Calculated properties

LC-ωPBE-D3(BJ)/SMD//B3LYP-D4 gives the aqueous cleavage of the Si-N bond of Si(NHSiH3)2(NH2)-NHSiH3 (a cluster model of silicon nitride) by acid hydrolysis with H3O⁺ (3 further explicit waters, etchant at 1 mol/L, associative path) (remark: this method missed its lab check; ωB97M-V's Si-N barriers are far below those from measured etch rates) a Gibbs energy barrier at 25 °C (largest rise from the reactants or any minimum reached first) of 30.6 kJ/mol and a log10 of the Eyring rate per bond in s⁻¹ (25 °C, 1 mol/L of etchant) of 7.4.